Calculated properties

[r2SCAN ΔSCF] wurtzite ZnO [P63mc], Ag on Zn's site next to Al on Zn's site, charge 0, atom: Ag with 4 O at 2.24 to 2.37 Å, part of the defect (remark: such values missed their lab check, which had only other elements): Ag 3d BE shift referenced to the silver-on-zinc defect with charge -1 = 0.53 eV, Ag 3d BE shift due to initial-state effects, relative to the Ag-on-Zn defect at q = -1 = 0.52 eV, core-hole screening contribution to the Ag 3d binding-energy shift with respect to substitutional Ag_Zn with charge -1 = 0.01 eV